{"compound": "F6 Ga1 Ni1 Tl1", "space_group": "P312, no. 149", "method": "SOGGA", "total magnetic moment per atom [Bohr magnetons per atom]": 0.22}
{"compound": "Ag2 Au2 Sn1", "space_group": "C2/c, no. 15", "method": "PBEsol", "N(E) within ~0.4 eV of EF [states/eV per atom]": 0.276}
{"compound": "Ga5As3Se3", "space_group": "Pmm2", "system": "Hg substituting for Ga (next to 3 As and 1 Se), 1 in 30", "method": "r2SCAN", "a [Å]": 3.941, "unit-cell edge length b [Å]": 11.87, "lattice parameter c [Å]": 5.689, "doped-site bond distance d_avg, averaged over the 4 nearest neighbours [Å]": 2.595, "change in cell volume per atom [%]": 0.550}
{"compound": "NaFeP", "space_group": "P4/nmm", "method": "PET-OMat-S (machine-learned potential)", "VRH shear modulus G [GPa]": 37.94, "Hill Young's modulus EH [GPa]": 91.91, "C11 [GPa]": 144.3, "C12 [GPa]": 39.93, "C13 [GPa]": 33.13, "C33 [GPa]": 48.04}
{"compound": "As1 O1 Y1 Zn1", "space_group": "R-3m, no. 166", "system": "(11-20) facet, 9.8 Å film", "method": "r2SCAN+D3(BJ)-ATM", "VBM depth below vacuum [eV]": 4.16}
{"compound": "Pd4 Sc5 Zn1", "space_group": "P4/mmm, no. 123", "method": "PBEsol", "N(E) within ~0.4 eV of EF [states/eV per atom]": 0.756}
{"compound": "Fr2Zn2Te3", "space_group": "C2/m", "method": "r2SCAN", "remark": "doubtful", "reciprocal of the direction-averaged inverse hole effective mass [m_0]": 0.922}
{"compound": "Ag6 Al6 Ca1", "space_group": "C2/m, no. 12", "method": "r2SCAN", "a [Å]": 10.81, "unit-cell edge length b [Å]": 9.046, "lattice parameter c [Å]": 5.376}